* KBF₄ (F4̄3m, cubic): HSE06 theoretical E_g^dir 8.90 eV, crystal density 1.10 g cm⁻³, signed distance to the hull of all other phases (positive above) 56 meV per atom [experimental value: KBF4 (orthorhombic, Pnma): density = 2.498 g/cm³]